According to DFT-PBEsol, tetragonal Ba2Sb (I4/mmm, tetragonal) has a ratio of the highest to the lowest resistivity by direction of 14.61, a phonon-limited resistivity at 300 K along the best direction of 96.81 μΩ cm, a resistivity at 300 K of a square wire 8 nm wide of 120.5 μΩ cm, a Drude lifetime of the electrons at 300 K of 6.7 fs, a plasma energy in PBEsol of 2.28 eV and a phonon-limited resistivity at 77 K by Ziman's formula of 33.03 μΩ cm.
At the DFT-PBEsol level, hexagonal Be5Zr (P6/mmm, hexagonal) shows a ratio of the highest to the lowest resistivity by direction of 1.01, a phonon-limited resistivity at 300 K along the best direction of 31.65 μΩ cm, a resistivity at 300 K of a square wire 8 nm wide of 55.3 μΩ cm, a Drude lifetime of the electrons at 300 K of 13.0 fs, a plasma energy in PBEsol of 3.44 eV and a phonon-limited resistivity at 77 K by Ziman's formula of 3.43 μΩ cm.
According to DFT-PBEsol, Ba2BiSb2 (Immm) has a ratio of the highest to the lowest resistivity by direction of 10.39, a phonon-limited resistivity at 300 K along the best direction of 63.90 μΩ cm, a resistivity at 300 K of a square wire 8 nm wide of 70.3 μΩ cm, a Drude lifetime of the electrons at 300 K of 3.0 fs, a plasma energy in PBEsol of 3.60 eV and a phonon-limited resistivity at 77 K by Ziman's formula of 29.47 μΩ cm.
According to DFT-PBEsol, rhombohedral In3Te4 (R-3m, rhombohedral) has a ratio of the highest to the lowest resistivity by direction of 2.13, a phonon-limited resistivity at 300 K along the best direction of 41.42 μΩ cm, a resistivity at 300 K of a square wire 8 nm wide of 74.8 μΩ cm, a Drude lifetime of the electrons at 300 K of 9.0 fs, a plasma energy in PBEsol of 3.29 eV and a phonon-limited resistivity at 77 K by Ziman's formula of 11.34 μΩ cm.